Calculated properties

At the r2SCAN level, Co2Ge3MoTi3 (Amm2, no. 38) shows a density of states within about 0.4 eV of the Fermi energy of 0.573 states/eV per atom.